r²SCAN+rVV10 gives a surface O atom (bonded to 2 Ti, and to Zr of the adsorbate; 1.3 Å below the adsorbate-free surface's top heavy atom; one of 2 alike) beside the adsorbed product of the step O-H* + Zr(NMe2)4 → O-Zr(NMe2)3* + HNMe2 on hydroxylated anatase TiO2(001), with 4.7 terminal OH per nm² (coverage 0.78 per nm²) (remark: the real surface's full reconstruction is left out; the product may have lower forms) a shortest bond length O-Ti of 1.83 Å, a longest bond length O-Ti of 2.00 Å and a bond length O-Zr (to the adsorbate) of 2.29 Å.